Calculated properties

Within DD-RSH-CAM, interstitial Na in zinc-blende ZnS [F-43m] is found to have a shortest Na–Zn bond length, q = +1 of 2.56 Å.